Simulation summary

formula  case  functional  remark  result
clean (001) surface of silicon with 2×1 periodicity  reaction SiH2Cl2(g) → SiHCl2* + H* (dissociative adsorption; SiHCl2 goes to the C atom and H to the Si atom) at the two atoms of one dimer (bare Si and bare C), 2.36 nm² cell  transition-state theory on HSE06-D3(BJ)//r²SCAN+rVV10  r2SCAN+rVV10 missed its lab check on barriers  base-10 logarithm of the rate constant (s⁻¹) at 800 °C, with the adsorbed state as the initial state 10.8; base-10 logarithm of the rate constant (s⁻¹) at 1000 °C, with the adsorbed state as the initial state 11.0
otherwise H-covered Si(001)-2×1 with rebonded SB steps  reaction GeH4(g) → GeH3* + H* (dissociative adsorption; GeH3 goes to the Ge atom and H to the Si atom) at two neighbouring rebonded atoms at a step's foot (bare Si and bare Ge), 4.73 nm² cell  r²SCAN+rVV10  -  zero-point vibrational contribution to the activation energy out of the adsorbed precursor state -0.04 eV; ZPE correction to the transition state energy, referenced to the separated reactants -0.02 eV; ΔE_ZPE of adsorption, prior to reaction 0.02 eV; change in zero-point energy from the separated reactants to the product 0.04 eV
Zn-Si co-doped wurtzite Al0.75Sc0.25N with 8.33% Zn and 8.33% Si on the cation sites  stress-free, one quasi-random Al28Sc12Si4Zn4N48 cell  DFT-r2SCAN  the same calculation in r2SCAN+rVV10 missed its lab check  kt² 12.6 %
Se(SiMe3)2 adsorbed on hydroxylated α-Al2O3(0001), with 15.3 bridging OH per nm²  coverage 0.73 per nm², intact  ωB97M-V//r²SCAN+rVV10  not checked against measurements  adsorption energy (negative if bound) -0.96 eV
TiO2 in the rutile structure  (110) film strained 25% of the way to the lattice of SnO2, space group Ima2, the ideal rutile cell's axes a ≤ b, single domain at 0 K and fixed strain  DFT (LDA)  the same calculation in r2SCAN+rVV10 missed its lab check; functionals disagree on whether it's polar; the cell is polar, so this may be a frozen ferroelectric's response; its symmetry isn't settled; undoped rutile TiO2 comes out much too soft  out-of-plane differential permittivity averaged over fields from −1 to +1 MV/cm 137; induced out-of-plane polarisation at a field of 1 MV/cm 12.07 μC cm⁻²; electrostatic energy density stored at 1 MV/cm along the film normal 5.92 J/cm³
IrCl(CO)2 dissociation into IrCl(CO) and CO on the Si-terminated (011) surface of IrSi (lattice axes b < a < c)  -  harmonic transition-state theory on optB88-vdW//rev-vdW-DF2  the same calculation in rev-vdW-DF2 missed its lab check on barriers  lg(k_fwd/s⁻¹) at 200 °C 5.9; lg(k_fwd/s⁻¹) at 300 °C 6.9; lg(k_fwd/s⁻¹) at 400 °C 7.7; lg(k_rev/s⁻¹) at 300 °C, site-normalised, unit coverages 7.8
Mg_Ta in a-Ru50Ta50  mean over sites  DFT-r2SCAN  this method missed its lab check; a learned potential made the glass; only 2 sites gave a value; sites were chosen for an easy hop of the host's atom  difference in vacancy-mediated diffusion activation energy from Ta self-diffusion, taken as barrier difference less vacancy binding energy -0.71 eV
clean W(110) surface  reaction [I]* + HfCp(NMe2)3 → NMe2* + [I]Hf(C5H5)(NMe2)2 (HfCp(NMe2)3 = (cyclopentadienyl)tris(dimethylamido)hafnium) at a full inhibitor layer of iodoethane (bound by EtI → C2H4* + I* + ½ H2; 2.7 per nm²), 1.48 nm² cell, gas at 10 Pa  transition-state theory on optB88-vdW//r²SCAN+rVV10  not checked against measurements; with estimated vibrations  common logarithm of the net per-site reaction rate in s⁻¹ at 150 °C, competition from other reactions ignored -17.7; common logarithm of the net per-site reaction rate in s⁻¹ at 250 °C, competition from other reactions ignored -15.7; common logarithm of the net per-site reaction rate in s⁻¹ at 350 °C, competition from other reactions ignored -14.3
Al(hfac) adsorbed on Ru(0001)  hfac: hexafluoroacetylacetonate  optB88-vdW//rev-vdW-DF2  the same calculation in rev-vdW-DF2 missed its lab check  ΔEf (vs. Al(s), H2O(g), CH4(g), HF(g), H2(g)) 5.34 eV
amorphous In-Ga-Zn oxide (In:Ga:Zn = 5:1:3)  O atom (bonded to 3 In; 3.67 Å from the defect) at interstitial H (charge -1; as H on metal; nearest metals Zn at 1.7 Å, In at 1.9 Å, In at 2.9 Å, Zn at 3.1 Å and In at 3.5 Å)  LAK on r²SCAN geometries  such values missed their lab check; a learned potential made the glass; usually not the lowest form at this charge; includes a lasting rearrangement of the glass  ¹⁷O NMR quadrupolar coupling parameter C_Q 4.11 MHz
HfO2/SiO2 on Si(110)  O atom (bonded to 2 Si at 1.60 to 1.61 Å with an angle of 141°; 2.6 Å into the amorphous SiO2 from the SiO2/HfO2 interface nearest the channel's lower face) in a stack  HSE06 ΔSCF  atoms' shifts narrowly missed their lab check; one small model of the interface  O 1s core-level shift relative to the mean binding energy inside the amorphous SiO2 on the channel's top face -0.33 eV
amorphous sp²-bonded BN  one Ar atom, at one cell's bottleneck, in a ring of 8 B and 8 N atoms, centred 1.28 Å from the nearest atom of the undisturbed glass, closest contact Ar to B 2.43 Å  transition-state theory on r²SCAN+rVV10  not checked against measurements; the glass is a bond-switching model; bonds of the glass change; uncertain by an order of magnitude or more; a real film may be far more permeable  log₁₀ gas permeability in mol·m/(m²·s·Pa), that cell, dilute limit, 25 °C -72.2; log₁₀ gas permeability in mol·m/(m²·s·Pa), that cell, dilute limit, 200 °C -50.7; log₁₀ gas permeability in mol·m/(m²·s·Pa), that cell, dilute limit, 400 °C -39.8